stannite Cu2HgSiTe4 / HSE06 with spin-orbit coupling where it matters, at 300 K / density-of-states mass of the holes in HSE06: 0.60 mₑ
Ag3TeS (P21/c), carriers: holes / HSE06 with spin-orbit coupling where it matters, at 300 K / density-of-states mass of the holes in HSE06: 0.60 mₑ
monoclinic HgZn2S3 (Cc) / HSE06 with spin-orbit coupling where it matters, at 300 K / density-of-states mass of the holes in HSE06: 1.25 mₑ
tetragonal ZnAl2GeN4 (I-42m) / HSE06 with spin-orbit coupling where it matters, at 300 K / density-of-states mass of the holes in HSE06: 3.10 mₑ
rhombohedral CdAl4As4S (R3m) / HSE06 with spin-orbit coupling where it matters, at 300 K / density-of-states mass of the holes in HSE06: 0.68 mₑ
PbPtSe (P213) / HSE06 with spin-orbit coupling where it matters, at 300 K / density-of-states mass of the holes in HSE06: 0.99 mₑ
Cu2CdGeTe2S2 (Fmm2), carriers: holes / HSE06 with spin-orbit coupling where it matters, at 300 K / density-of-states mass of the holes in HSE06: 0.51 mₑ
tetragonal Cu4CdZnSi2S8 (P-42m) / HSE06 with spin-orbit coupling where it matters, at 300 K / density-of-states mass of the holes in HSE06: 1.40 mₑ